the dissociation of adsorbed Al(C2H5)Cl into adsorbed AlCl and C2H5 on the Al-terminated Ni2Al3(10-11) surface was studied in r2SCAN+rVV10//rev-vdW-DF2 (remark: the same calculation in rev-vdW-DF2 missed its lab check; the barrier may be too low, as DFT didn't follow the whole path), where its activation barrier from the adsorbed reactant equals 0.35 eV.

the reaction Ru(cymene)(tmm)* → Ru(cymene)* + tmm* on Ru(0001) precovered with 3.8 NH per nm² (1.59 nm² cell, cymene: p-cymene, tmm: trimethylenemethane) was studied in optB88-vdW//rev-vdW-DF2 (remark: the same calculation in rev-vdW-DF2 missed its lab check on clean surfaces' barriers; the path may rise further; only an estimate, as no saddle converged), where its activation barrier from the adsorbed reactant equals 1.29 eV and its energy of the transition state relative to the gas-phase reactant equals 0.34 eV.

Within r2SCAN+rVV10//rev-vdW-DF2, the reaction Cu(hfac)(cod)* → Cu(CF3C(O)CC(CF3)O)(cod)* + H* on Al-terminated θ-CuAl2(001) precovered with 13.7 H per nm² (1.83 nm² cell, cod: 1,5-cyclooctadiene, hfac: hexafluoroacetylacetonate) (remark: the same calculation in rev-vdW-DF2 missed its lab check on clean surfaces' barriers; the surface itself rearranges; the layer rearranges into a higher form than its reference, and a lower one may exist; an adsorbed state may be short-lived; it may split as it lands; may include a further rebuilding of the surface) is found to have an activation barrier from the adsorbed reactant of 3.53 eV.

Within r2SCAN+rVV10//rev-vdW-DF2, the reaction Ru(Me-amd)2(CO)2* → Ru(CH3NC(CH3)NCH2)(Me-amd)(CO)2* + H* on Al/Ru-terminated RuAl(110) (Me-amd: N,N'-dimethylacetamidinate) (remark: the same calculation in rev-vdW-DF2 missed its lab check; the slab's lower magnetic state isn't used) is found to have an activation barrier from the adsorbed reactant of 0.30 eV and an energy of the transition state relative to the gas-phase reactant of -4.59 eV.

Within rev-vdW-DF2, the reaction EtCpH* → (EtCp)* + H* on Ni/Si-terminated NiSi(111) precovered with 1.9 (EtCp) per nm² (1.54 nm² cell, EtCpH: 1-ethylcyclopentadiene) (remark: this method missed its lab check on clean surfaces' barriers) is found to have an activation barrier from the adsorbed reactant of 0.56 eV and a reverse activation barrier from the separately adsorbed products of 1.15 eV.

Within rev-vdW-DF2, the reaction SiH3Cl* → SiH2Cl* + H* on Co/Si-terminated CoSi(100) precovered with 1.9 (EtCp) per nm² (1.56 nm² cell) (remark: this method missed its lab check on clean surfaces' barriers; it may split as it lands) is found to have an activation barrier from the adsorbed reactant of 0.47 eV.

Within r2SCAN+rVV10//rev-vdW-DF2, the reaction HCOOH* → HCO* + OH* on Ir(211) precovered with 1.6 (MeCp) per nm² (1.82 nm² cell) (remark: the same calculation in rev-vdW-DF2 missed its lab check on clean surfaces' barriers) is found to have an activation barrier from the adsorbed reactant of 0.42 eV and a reverse activation barrier from the separately adsorbed products of 1.41 eV.

the dissociation of adsorbed SiHCl3 into adsorbed SiHCl2 and Cl on the Si-terminated C54-TiSi2(111) surface precovered with 8.8 CH3/nm² (1.36 nm² cell) was studied in optB88-vdW//rev-vdW-DF2 (remark: the same calculation in rev-vdW-DF2 missed its lab check on clean surfaces' barriers; the surface itself rearranges; the layer rearranges into a higher form than its reference, and a lower one may exist; may include a further rebuilding of the surface; a lower path may have been missed), where its activation barrier from the adsorbed reactant equals 2.25 eV and its energy of the transition state relative to the gas-phase reactant equals 1.75 eV.

Within rev-vdW-DF2, the elementary step HCOOH* → HCOO* + H* on (CH3)3CN-covered Mo(110) with 1.7 preadsorbed (CH3)3CN per nm² (1.75 nm² cell) (remark: this method missed its lab check on clean surfaces' barriers; further bonds break past the saddle) is found to have an activation barrier from the adsorbed reactant of 0.44 eV and a reverse activation barrier from the separately adsorbed products of 1.72 eV.

NbBr5* dissociation into NbBr4* and Br* on Si-terminated NbSi2(10-12) with 7.8 preadsorbed Cl atoms per nm² (1.53 nm² cell) was studied in r2SCAN+rVV10//rev-vdW-DF2 (remark: the same calculation in rev-vdW-DF2 missed its lab check on clean surfaces' barriers; the surface itself rearranges; an adsorbed state may be short-lived; the layer has a lower arrangement that the search missed; the layer rearranges into a higher form than its reference, and a lower one may exist), where its activation barrier from the adsorbed reactant equals 0.34 eV.

Within optB88-vdW//rev-vdW-DF2, the elementary step SiH3CH3* ⟶ CH3* + SiH3* on Mo3Si(110) (Si termination) precovered with 3.0 CO/nm² (1.35 nm² cell) (remark: the same calculation in rev-vdW-DF2 missed its lab check on clean surfaces' barriers) is found to have an activation barrier from the adsorbed reactant of 0.95 eV, a reverse activation barrier from the separately adsorbed products of 0.81 eV, an energy of the transition state relative to the gas-phase reactant of -0.33 eV and an energy of the transition state less that on the clean surface, both relative to the gas of 0.00 eV.

the reaction AlH2(EtCp)* → AlH(EtCp)* + H* on Al/Co-terminated CoAl(110) was studied in optB88-vdW//rev-vdW-DF2 (remark: the same calculation in rev-vdW-DF2 missed its lab check; an adsorbate's ring lies on the surface, and has nearly left its metal), where its activation barrier from the adsorbed reactant equals 0.06 eV.

the reaction Mo((CH3)3CN)2(N(CH3)2)2* → Mo((CH3)3CN)2(CH3NCH2)(N(CH3)2)* + H* on Si-terminated tetragonal MoSi2(112) precovered with 4.8 CH3 per nm² (1.65 nm² cell) was studied in r2SCAN+rVV10//rev-vdW-DF2 (remark: the same calculation in rev-vdW-DF2 missed its lab check on clean surfaces' barriers; the barrier may be too high, as the path starts above the reactants' lowest state; the surface itself rearranges; the layer rearranges into a higher form than its reference, and a lower one may exist), where its activation barrier from the adsorbed reactant equals 1.98 eV and its energy of the transition state relative to the gas-phase reactant equals 1.31 eV.

the surface reaction N2H4(ads) → 2 NH2(ads) on Rh(211) with NH preadsorbed at a coverage of 9.4 nm⁻² (1.07 nm² cell) was studied in r2SCAN+rVV10//rev-vdW-DF2 (remark: the same calculation in rev-vdW-DF2 missed its lab check on clean surfaces' barriers; the barrier may be too high, as the path starts above the reactants' lowest state; the layer rearranges into a higher form than its reference, and a lower one may exist; the slab's lower magnetic state isn't used), where its activation barrier from the adsorbed reactant equals 0.96 eV, its reverse activation barrier from the separately adsorbed products equals 2.61 eV and its energy of the transition state less that on the clean surface, both relative to the gas equals 1.56 eV.

Within RPBE//rev-vdW-DF2, cleavage of SiH3CH3* into SiH2CH3* + H* on a TaSi2(10-12) slab terminated by Si and pre-covered by 3.9 N(CH3)2 per nm² (1.53 nm² cell) (remark: an adsorbed state may be short-lived; the surface itself rearranges; the layer rearranges into a higher form than its reference, and a lower one may exist; getting through the layer probably has a higher barrier; the reactant is unbound in this method, so this means little) is found to have an activation barrier from the adsorbed reactant of 0.71 eV.

the surface reaction AlClI3* → AlI3* + Cl* over η2-CuAl(001) (Al/Cu termination, b < c < a setting) was studied in r2SCAN+rVV10//rev-vdW-DF2 (remark: the same calculation in rev-vdW-DF2 missed its lab check), where its activation barrier from the adsorbed reactant equals 0.03 eV.

the dissociation of adsorbed SiClCH3 into adsorbed CH3 and SiCl on the Si-terminated Mo5Si3(110) surface was studied in optB88-vdW//rev-vdW-DF2 (remark: the same calculation in rev-vdW-DF2 missed its lab check), where its activation barrier from the adsorbed reactant equals 1.63 eV.

Within r2SCAN+rVV10//rev-vdW-DF2, H transfer to the surface (SiH2Cl2* → SiHCl2* + H*) on the Si-terminated (112) slab of tetragonal WSi2 with a preadsorbed O layer of 12.9 atoms nm⁻² (1.24 nm² cell) (remark: the same calculation in rev-vdW-DF2 missed its lab check on clean surfaces' barriers; the surface itself rearranges; the barrier may be too high, as the path starts above the reactants' lowest state; the layer rearranges into a higher form than its reference, and a lower one may exist; may include a further rebuilding of the surface) is found to have an activation barrier from the adsorbed reactant of 1.98 eV and a reverse activation barrier from the separately adsorbed products of 2.40 eV.

Within RPBE//rev-vdW-DF2, the reaction AlHF* → AlH* + F* on Al-terminated NiAl(100) is found to have an activation barrier from the adsorbed reactant of 0.66 eV.

the surface reaction cyclo[C(CH3)(SiCl2)CHCHCHCH](ads) → cyclo[C(CH3)(SiCl)CHCHCHCH](ads) + Cl(ads) on ScSi(010) with Sc/Si termination (cell with c < a < b) was studied in rev-vdW-DF2 (remark: this method missed its lab check; the saddle is mainly another motion than the bond's breaking; further bonds break past the saddle; the top lies below the separated reactants or products), where its activation barrier from the adsorbed reactant equals 0.02 eV.

Within RPBE//rev-vdW-DF2, the cyclo[C(CH3)(SiH)CHCHCHCH]* → cyclo[C(CH3)(Si)CHCHCHCH]* + H* step on ZrSi2(021) (Si termination, axes c < a < b) (remark: the top lies below the separated reactants or products) is found to have an activation barrier from the adsorbed reactant of -0.07 eV.

Within RPBE//rev-vdW-DF2, the reaction CoCp(CO)2* → Co(CO)2* + (Cp)* on Si-terminated CoSi2(111) precovered with 8.1 Cl per nm² (1.49 nm² cell) (remark: the surface itself rearranges; a lower path may have been missed; only an estimate, as no saddle converged; DFT didn't follow the whole path; the reactant is unbound in this method, so this means little) is found to have an activation barrier from the adsorbed reactant of 2.47 eV.

the reaction Ti(HN(CH3)2)(N(CH3)2)2CpN* → Ti(N(CH3)2)2CpN* + HN(CH3)2* on N/Ti-terminated TiN(100) was studied in optB88-vdW//rev-vdW-DF2 (remark: the same calculation in rev-vdW-DF2 missed its lab check; only an estimate, as no saddle converged), where its activation barrier from the adsorbed reactant equals 0.27 eV.

the reaction SiCl4* → SiCl3* + Cl* on Si-terminated PtSi(011) (axes b < a < c) precovered with 3.8 CH2CHCH2 per nm² (1.58 nm² cell) was studied in rev-vdW-DF2 (remark: this method missed its lab check on clean surfaces' barriers; the barrier may be too high, as the path starts above the reactants' lowest state; the barrier may be too low, as DFT didn't follow the whole path), where its activation barrier from the adsorbed reactant equals 1.34 eV and its energy of the transition state relative to the gas-phase reactant equals 0.85 eV.

Within r2SCAN+rVV10//rev-vdW-DF2, the reaction Hf(cyclo[CCHCHCHCH])CpCl* → Hf(cyclo[CCHCHCHCH])(Cp)* + Cl* on Hf/N-terminated HfN(100) (remark: the same calculation in rev-vdW-DF2 missed its lab check) is found to have an activation barrier from the adsorbed reactant of 0.95 eV.